Computed values

Task: estimate the PBE+D3(BJ) result for Ba3SrF4Cl4 [No. 107] (remark: doubtful: it includes the strain energy of another functional's geometry).
Answer: E_mix (ref. BaFCl and SrFCl, both P4/nmm) 8.403 meV per atom